DFT results

Within HSE, a neutral O interstitial defect (O_i) in triclinic AuSn3Sb in P1, no. 1 (30-atom supercell, elemental reference states) (remark: doubtful: it includes the strain energy of another functional's geometry) is found to have a formation enthalpy of -1.35 eV.
Within r²SCAN, a neutral Mg vacancy (next to 2 La, 10 Mg and 2 Sc) in Mg6LaSc in P4/mmm (32-atom cell, from the pure elements) is found to have a formation enthalpy of 1.11 eV.
A neutral Te-on-Se antisite defect (TeSe) (site 7 of 7) in trigonal Ga7AlTeSe7 in P3m1, no. 156 (48-atom supercell, elemental reference states) was studied in rVV10, where its formation enthalpy equals 0.53 eV.
A neutral H interstitial in BaRh2Zn in R3m (32-atom cell, from the pure elements) was studied in BEEF-vdW (remark: doubtful: it includes the strain energy of another functional's geometry), where its formation enthalpy equals -0.19 eV.
Within r²SCAN+D3(BJ), a neutral vacant Y site (VY) in rhombohedral Y3AlO6 in R-3, no. 148 (40-atom supercell, elemental reference states) (remark: doubtful: it includes the strain energy of another functional's geometry) is found to have a formation enthalpy of 14.16 eV.
A neutral vacant Ba site (VBa) in orthorhombic BaMgAl2Si in Imm2, no. 44 (25-atom supercell, elemental reference states) was studied in r²SCAN, where its formation enthalpy equals 2.86 eV.
A neutral vacant C site (Va_C) (next to 3 Nb and 3 Ta) in trigonal Ta4NbV3C4 in P3m1, no. 156 (48-atom supercell, elemental reference states) was studied in r²SCAN, where its formation enthalpy equals 3.23 eV.
Within GGA-PBEsol, a neutral vacant F site (VF) (3-fold site) in orthorhombic Sr2CuF6 in Cmce, no. 64 (36-atom supercell, elemental reference states) is found to have a formation enthalpy of 3.60 eV.
Within GGA-PBEsol, a neutral B vacancy in Nb3Ru5B2 in P4/mbm (40-atom cell, from the pure elements) is found to have a formation enthalpy of 1.88 eV.
A neutral C vacancy (site 2 of 2) in V4C3 in Cmmm (28-atom cell, V-rich) was studied in PET-OMAD-S (machine-learned potential), where its formation enthalpy equals -0.54 eV.
Within MACE-MPA-0 (machine-learned potential), a neutral vacant Al site (Va_Al) (site 2 of 2) in orthorhombic V12MnAl3 in Pmmm, no. 47 (32-atom supercell, elemental reference states) is found to have a formation enthalpy of 3.21 eV.
Within PET-MAD-S 1.6 (machine-learned potential), a neutral vacant Ta site (VTa) (14-fold site) in tetragonal Ta8W in I4/mmm, no. 139 (27-atom simulation cell, W-rich chemical potentials) is found to have a formation enthalpy of 3.28 eV.
A neutral vacant Mg site (VMg) in tetragonal MgCdZn2O4 in I-42m, no. 121 (32-atom supercell, elemental reference states) was studied in LDA, where its formation enthalpy equals 9.10 eV.
Within GGA-PBEsol, a neutral vacant Si site (VSi) in hexagonal Ti3SiGe2 in P63/mmc, no. 194 (36-atom supercell, elemental reference states) is found to have a formation enthalpy of 2.83 eV.
A neutral vacant Al site (VAl) (site 2 of 4) in rhombohedral Ca3LaAl8 in R3m, no. 160 (48-atom supercell, elemental reference states) was studied in r²SCAN, where its formation enthalpy equals 1.49 eV.
A neutral Ga vacancy (next to 2 P and 2 Sb) in InGa2P2Sb in Cm (36-atom cell, from the pure elements) was studied in GGA-PBEsol (remark: doubtful), where its formation enthalpy equals 2.51 eV.
A neutral V vacancy (site 1 of 4) in V15Pt in Pm-3m (32-atom cell, V-rich) was studied in r²SCAN, where its formation enthalpy equals 2.84 eV.
Within r²SCAN, a neutral Mo-on-Cu antisite defect (MoCu) in tetragonal MoCuAl2 in P4/mmm, no. 123 (32-atom supercell, elemental reference states) is found to have a formation enthalpy of 1.54 eV.
A neutral vacant C site (VC) (site 1 of 2) in monoclinic Zr6AlC4 in P21/m, no. 11 (44-atom supercell, elemental reference states) was studied in HSE (remark: doubtful: it includes the strain energy of another functional's geometry), where its formation enthalpy equals 2.38 eV.
Within r²SCAN, a neutral vacant S site (VS) (site 2 of 4) in monoclinic Sn4GeS4Se in Cm, no. 8 (30-atom supercell, elemental reference states) (remark: doubtful: it includes the strain energy of another functional's geometry) is found to have a formation enthalpy of 1.81 eV.
Within r²SCAN, a neutral F vacancy in FeF2 in Pa-3 (24-atom cell, F-rich) (remark: doubtful: it includes the strain energy of another functional's geometry) is found to have a formation enthalpy of 4.92 eV.
Within PET-OMat-S (machine-learned potential), a neutral B interstitial defect (B_i) in tetragonal WPdNi2Ge2 in P4mm, no. 99 (24-atom supercell, elemental reference states) is found to have a formation enthalpy of 0.88 eV.
Within SevenNet-0 (machine-learned potential), a neutral vacant Rh site (VRh) in tetragonal SrMgRh2Ge2 in P4mm, no. 99 (24-atom supercell, elemental reference states) is found to have a formation enthalpy of 1.80 eV.
Neutral interstitial As (As_i) in tetragonal FeZrAs2 in P4/nmm, no. 129 (32-atom supercell, elemental reference states) was studied in HSE (remark: doubtful: it includes the strain energy of another functional's geometry), where its formation enthalpy equals 4.47 eV.
A neutral P-on-Al antisite defect (PAl) in orthorhombic In3AlP3As in Pmm2, no. 25 (32-atom supercell, elemental reference states) was studied in r²SCAN+D4, where its formation enthalpy equals 3.19 eV.
A neutral Ga vacancy in La3GaO in P4/mmm (25-atom cell, from the pure elements) was studied in GGA-PBEsol, where its formation enthalpy equals 1.16 eV.
Within r²SCAN, a neutral Ni vacancy (next to 8 Al, 2 Ni and 4 Rh) in Rh3CoNi3Al7 in P1 (28-atom cell, from the pure elements) is found to have a formation enthalpy of 0.57 eV.
Within MACE-MPA-0 (machine-learned potential), a neutral vacant Ni site (VNi) in tetragonal SrPtNiGa2 in P4/nmm, no. 129 (30-atom supercell, elemental reference states) is found to have a formation enthalpy of 0.55 eV.
A neutral vacant P site (VP) (8-fold site) in tetragonal protactinium diphosphide in P4/nmm, no. 129 (24-atom simulation cell, P-rich chemical potentials) was studied in rMS-RPBEl (remark: doubtful: it includes the strain energy of another functional's geometry), where its formation enthalpy equals 1.60 eV.
A neutral vacant Pd site (VPd) (site 4 of 5) in tetragonal Mg3Pd12Ga in P4/mmm, no. 123 (32-atom supercell, elemental reference states) was studied in GGA-PBEsol, where its formation enthalpy equals 1.35 eV.
Within MACE-MPA-0 (machine-learned potential), a neutral vacant O site (VO) (site 2 of 3) in orthorhombic Cs3ReO5 in Cmcm, no. 63 (36-atom supercell, elemental reference states) is found to have a formation enthalpy of 3.13 eV.
A neutral Mg-on-Al antisite defect (MgAl) in trigonal Mg3RhAl3Si2 in P31m, no. 157 (54-atom supercell, elemental reference states) was studied in MACE-MPA-0 (machine-learned potential), where its formation enthalpy equals 0.47 eV.